First-principles data

bare, unpassivated (001) surface of the monoclinic polymorph of HfO$_2$, surface Hf atom (bonded to 4 O, and to N of the adsorbate; 0.7 Å below the adsorbate-free surface's top heavy atom) beside intact adsorbed SiMe2(NMe2)2, coverage 0.95 per nm² by HSE06 ΔSCF on r2SCAN+rVV10 geometries (remark: its lab check passed, but had no case like this; the surface is metastable, as it has a lower form; its calibration, in a metal, may not carry over; a bond of the surface opens; less sure for a transition metal in a compound) → core-level Hf 4f7/2 binding energy (from the vacuum level of the adsorbate-free surface, calibrated to one measured line) 22.26 eV